With r2SCAN + SOC, we obtain for holes in cubic MgHg3Se4 in P-43m (remark: The undoped crystal's own electrons and holes change the coefficient by 10 μV/K or more up to 10¹⁸ per cm³ at 300 K, up to 10¹⁹ at 600 K and up to 10²⁰ at 900 K, and the second set's often at heavier doping and lower temperature too. Those values, of which some even have their sign reversed, hang on the gap, and on giving electrons and holes the same relaxation time. r2SCAN usually makes a gap too narrow. HSE06 gives these bands a gap of 0.65 eV) a S (900 K, doping 1e+18 cm⁻³) of -105 μV/K, a S (900 K, doping 1e+19 cm⁻³) of 58 μV/K, a S (900 K, doping 1e+20 cm⁻³) of 296 μV/K and a S (900 K, doping 1e+21 cm⁻³) of 148 μV/K.